First-principles data

compound	space group	case	method	result
TaVRuGa	F-43m	Ru-99 Mossbauer data	DFT (r2SCAN)	Ru isomer shift relative to Ru metal -0.24 mm/s; electric quadrupole interaction parameter eQV_zz for ruthenium 0.00 mm/s
Cs2HgF6	P6_3mc	-	DFT (r2SCAN)	ab-plane hole mass 23 m₀
C12H8N6	P21/c	-	r2SCAN+rVV10	ΔE(VB1–VB2) 0.00 eV
Mg3Au2In	P4/mmm	-	DFT (r2SCAN)	Au 5d electron count per atom (filled states) 9.8; centre of gravity of the occupied Au 5d states with respect to the Fermi energy -5.15 eV; In 5s electron count per atom (filled states) 1.5; centre of gravity of the occupied In 5s states with respect to the Fermi energy -5.40 eV; In 5p electron count per atom (filled states) 2.8; centre of gravity of the occupied In 5p states with respect to the Fermi energy -2.96 eV
perovskite SrNbO2N	-	-	DFT (r2SCAN)	d_NN(Nb–O) 2.03 angstrom; d_NN(Nb–N) 2.05 angstrom; d_NN(Sr–O) 2.60 angstrom
Sr2MnPdO6	R-3	-	r2SCAN+U	conduction-band density-of-states effective mass 2.8 m₀; conduction-band effective DOS at 300 K 1.2e+20 per cm³; separation between the lowest conduction band and the next one of the same spin 0.00 eV; energy of the opposite-spin conduction band minimum above the CBM 0.57 eV; effective hole mass 2.7 m₀; m_h* (DOS) 5.7 m₀
AgIn6Ga2	C2/m	-	DFT (r2SCAN)	spectral extent of optical hyperbolicity 0.00 eV; average interband ε₂ between 800 and 2500 nm 92
Y3NiGa2Al3	P-62m	-	DFT (r2SCAN)	average net Bader charge per Y atom 1.56 e; average net Bader charge per Ni atom -2.14 e; average net Bader charge per Ga atom -1.99 e; average net Bader charge per Al atom 0.48 e